Simulation summary

At the DFT-HSE06 level, the F–Pt complex (F$_{i}$–Pt$_{Si}$) in elemental silicon (charge 0, spin 1/2, about Cs symmetry, nucleus: Si with 1 F at 1.85 Å, 1 Pt at 2.25 Å and 2 Si at 2.34 Å, 2.25 Å from the atom with the most spin) (remark: sensitive to the k-mesh; the isotropic part lacks core polarization) shows a principal ²⁹Si hyperfine value (smallest in size) of 18.8 MHz, a principal ²⁹Si hyperfine value (middle in size) of 22.0 MHz and a principal ²⁹Si hyperfine value (largest in size) of 23.0 MHz.